Simulation summary

Task: estimate the GGA-PBEsol result for Lu-substituted polar orthorhombic Hf0.5Zr0.5O2 with Lu on 12.5% of cation sites and 3.12% of the O sites vacant to compensate it (stress-free, one quasi-random Hf14Zr14Lu4O62 cell, single domain, axis 1 the long one and 3 along the polarization as counted from fluorite) (remark: not checked against measurements).
Answer: piezoelectric constant d31 3.1 pm/V, piezoelectric constant d32 -3.5 pm/V, piezoelectric constant d15 4.3 pm/V and piezoelectric constant d24 11.6 pm/V

Q: What does RPBE on rescaled r²SCAN geometries give for a single H atom inserted into amorphous Ta36Si14N50 (mean over cells, without zero-point energy) (remark: not checked against measurements; a cell of the glass isn't fully settled; a learned potential made the glass)?
A: The solution energy at the most stable site (per atom, from H2 gas) is -0.28 eV.

Task: estimate the r²SCAN result for the coherent twin boundary with (111) as the twin plane in boron arsenide (BAs) (F-43m, no. 216) (a rotation twin, under 3% tensile strain along the plane's normal, counting the work against that constant stress, repeated every 34 Å) (remark: not checked against measurements; a shift away from the gap comes only from the repetition).
Answer: calculated band gap narrowing -0.044 eV, valence band edge relative to the perfect crystal's 0.019 eV and conduction band edge relative to the perfect crystal's 0.063 eV

Task: estimate the r²SCAN+rVV10//rev-vdW-DF2 result for MoAl12 (Im-3, no. 204).
Answer: harmonic enthalpy of formation at 298 K -0.106 eV/atom

Task: estimate the r²SCAN + transition-state theory with r²SCAN vibrations result for HfSi2 (Cmcm) (0.2 at.% excess Si) (remark: this method missed its lab check on diffusion in compounds; a lower path may exist).
Answer: Arrhenius activation energy at 300 °C of the net-transport (not tracer) diffusivity of Si (along a) 2.50 eV, log10 of the net-transport (not tracer) diffusivity of Si in cm²/s at 100 °C (along a) -34.4, log10 of the net-transport (not tracer) diffusivity of Si in cm²/s at 300 °C (along a) -22.7, log10 of the net-transport (not tracer) diffusivity of Si in cm²/s at 400 °C (along a) -19.4, prefactor of the net-transport (not tracer) diffusivity of Si (along a) 0.2 cm²/s and activation volume of the net-transport (not tracer) diffusivity of Si (along a) 1.13 atomic volumes

Task: estimate the optB88-vdW//rev-vdW-DF2 result for the reaction Mo(Cp)* + O* → Mo(cyclo[CCHCHCHCH])* + OH* on Mo(111) (remark: the same calculation in rev-vdW-DF2 missed its lab check).
Answer: activation barrier from the separately adsorbed reactants 1.45 eV

Task: estimate the HSE06 on r²SCAN geometries result for an O atom (bonded to 1 Ga and 3 Zn; to 1 Ga and 2 Zn without the defect; 2.20 Å from the defect) at an O vacancy (charge +2; the missing O was bonded to 2 In and 2 Zn; nearest metals Zn at 2.0 Å, In at 2.2 Å, In at 2.5 Å, Zn at 2.6 Å and Ga at 3.1 Å) in non-crystalline InGaZnO4 (remark: such values missed their lab check; a learned potential made the glass; includes a lasting rearrangement of the glass).
Answer: quadrupole coupling C_Q of ¹⁷O 1.88 MHz

Task: estimate the B2GP-PLYP-D3(BJ)//ωB97X-D3(BJ) result for gaseous MoCl(CO)5⁺ (triplet, cation of: pentacarbonylchloromolybdenum) (remark: the singlet is spin-contaminated, so the true gap is probably about twice this).
Answer: electronic energy of the singlet relative to the triplet 0.19 eV

Task: estimate the PW6B95-D3(BJ)//ωB97X-D3(BJ) result for the reactant complex of the gas-phase reaction Hf(CH3O)3Cp + Si(OH)(NH2)3 → Hf(OSi(NH2)3)(CH3O)3 + CpH (singlet; second reactant: a molecular model of a silanol on nitride; surface modeled: silicon nitride) (remark: not checked against measurements).
Answer: enthalpy at 298 K relative to the separated reactants -64.7 kJ/mol

Task: estimate the ωB97M-V/SMD//B3LYP-D4 result for Si-O bond breaking by HF(aq) in SiO2 modeled as a Si(OH)3-OSi(OH)3 cluster (3 further explicit waters, etchant at 1 mol/L, an alternative to the lowest path found, associative path) (remark: this method missed its lab check).
Answer: Gibbs energy barrier at 25 °C (largest rise from the reactants or any minimum reached first) 63.4 kJ/mol

Task: estimate the r²SCAN+rVV10//rev-vdW-DF2 result for Rh(cyclo[C(CH2)CHCHCHCH])(chd)* → Rh(chd)* + cyclo[C(CH2)CHCHCHCH]* on Rh(111) (chd: 1,3-cyclohexadiene) (remark: this method puts whole depositions too far uphill; the slab's lower magnetic state isn't used).
Answer: reaction energy (each species adsorbed separately) -0.23 eV

Q: What does harmonic transition-state theory on r²SCAN+rVV10//rev-vdW-DF2 give for the breakup of surface-bound HCO into surface-bound CO and H fragments on (021)-oriented, Si-terminated C49 TiSi2 (crystal axes chosen so that a < c < b) (remark: the same calculation in rev-vdW-DF2 missed its lab check on barriers)?
A: The log10 of the forward rate constant in s⁻¹ (200 °C) is 3.8, the log10 of the forward rate constant in s⁻¹ (300 °C) is 5.3, the log10 of the forward rate constant in s⁻¹ (400 °C) is 6.5 and the log10 of the backward rate constant in s⁻¹ (300 °C, per site at unit coverages) is 3.3.